CuInSe2 [Pna21] was studied in DFT (r2SCAN), where its magnetic moment per atom equals 0.00 μB per atom.

Cs2F6Zr [Fm-3m] was studied in hybrid DFT (HSE06), where its magnetic moment per atom equals 0.00 μB per atom.

Within r2SCAN+rVV10, AgAu2Cs3Sb2 [C2/m] is found to have a magnetic moment per atom of 0.00 μB per atom.

vacancy-ordered double perovskite Br6Cs2W was studied in DFT-PBE, where its magnetic moment per atom equals 0.22 μB per atom.

Within DFT (r2SCAN), Ge3O8Zn2 [P4332] is found to have a magnetic moment per atom of 0.00 μB per atom.

Within DFT-PBE, B5LiTa2W2 [Cmcm] is found to have a magnetic moment per atom of 0.00 μB per atom.

Within r2SCANh, BaThO3 [Imma] is found to have a magnetic moment per atom of 0.00 μB per atom.

Within HSEsol, Cs3Cu3Sb2 [C2/m] is found to have a magnetic moment per atom of 0.04 μB per atom.

GeTeY [P4/nmm] was studied in r2SCAN+rVV10, where its magnetic moment per atom equals 0.00 μB per atom.

SnTe [R3m] was studied in optB86b-vdW, where its magnetic moment per atom equals 0.00 μB per atom.

CrFeO7V [Cc] was studied in r2SCAN+U, where its magnetic moment per atom equals 0.00 μB per atom.

Within r2SCAN+rVV10, BrEu2I3 [P21/m] is found to have a magnetic moment per atom of 2.33 μB per atom.

Within DFT (r2SCAN), C4GdMo4 [I4/m] is found to have a magnetic moment per atom of 0.77 μB per atom.

Within r2SCAN+rVV10, xenotime-type AsO4Sc is found to have a magnetic moment per atom of 0.00 μB per atom.

Cs2F6NaNi [C2/m] was studied in r2SCAN+U (remark: the magnetic order is undecided), where its magnetic moment per atom equals 0.10 μB per atom.

Within r2SCAN+rVV10, GeNaNi3S2 [R-3m] (remark: the magnetic order is undecided) is found to have a magnetic moment per atom of 0.00 μB per atom.